Simulation summary

formula  system  method  remark  result
α-cristobalite SiO2(101) with 4.9 NH2 per nm²  band of the scissor of NH2 bonded to Hf and Si (one mode per cell) at the reacting site after the step N-H* + Hf(NEtMe)4 → N-Hf(NEtMe)3* + HNEtMe, 1.6 nm² cell  DFT (PBEsol)  not checked against measurements; one of several forms of this termination; the product may have lower forms  surface-normal component of the infrared intensity per cell 8.3 km/mol
one Mg atom on defect-free freestanding single-layer 1T-ZrS2  at the saddle point for penetration through the sheet  r²SCAN+rVV10  the spin state depends on the k-mesh  m_Hirshfeld(Mg) 0.01 Bohr magnetons; net magnetic moment (spin) 2 Bohr magnetons